First-principles data

tetragonal MoPtNi2(1 0 0) slab [I-4m2], 3.6 Å film by r²SCAN => surface energy 2.67 J/m^2
WSTe, neutral Te on the W site (12-fold site) in a sheet, 36-atom cell, from the pure elements by r²SCAN => defect formation energy 5.31 eV